Simulation summary

Compound  System  Theory  Remark  Preferred charge state in the p-type limit (Fermi level at the Al0.25Ga0.75N VBM) [e]  q (E_F at Al0.25Ga0.75N CBM) [e]
an N vacancy with added 2 H near the interface of SiO2 on the polar faces of Al0.25Ga0.75N  1.3 Å into the Al0.25Ga0.75N from interface 1, the metal face, (0001), of Al0.25Ga0.75N against SiO2  HISS  one site in one model; shallow levels aren't counted; the passivant doesn't stay bonded at the defect; the defect moves or rebonds away from this site; includes a wider rearrangement of the stack; its depth differs with its charge  3  -1
near-interface interstitial H atom in the Al2O3-on-Al0.25Ga0.75N(0001) stack  2.4 Å into the Al0.25Ga0.75N from interface 2, the N face, (000-1), of Al0.25Ga0.75N against Al2O3, bonded to 1 N at charge +1, bonded to 2 Al + 1 Ga at charge -1  TASK  one site in one model; shallow levels aren't counted  1  -1